First-principles data

bare (10-10) face of AlN, F atom (bonded to C, and to Al of the surface; F-C 1.50 Å, F-surface Al 1.95 Å) of intact adsorbed hexafluoroacetylacetone (enol), θ = 1.08 nm⁻² by HSE06 ΔSCF on r2SCAN+rVV10 geometries (remark: not checked against measurements; at best metastable, as a reacted form is lower) → F 1s XPS chemical shift from F in the 1.32 Å F–C bond of gas-phase hexafluoroacetylacetone (Hhfac) -1.71 eV
InP, Cu_{In}, charge -2, atom: In with 4 P at 2.53 to 2.59 Å, 4.1 Å from the defect by r2SCAN → ground-state Bader charge of In 0.82 e, Bader charge difference Δq of In (defective minus pristine crystal) -0.02 e